DFT (r2SCAN) run on (151)-oriented Ru5 Si3 Zr2 surface (Cmc2_1, No. 36) finished: surface formation energy = 2.4 J/m²
the spin-polarised Bethe-Salpeter equation (on G0W0's levels from HSE06) run on As1 Ni1 O3 (P1, No. 1) finished: BSE energy of the first d-d exciton = 0.36 eV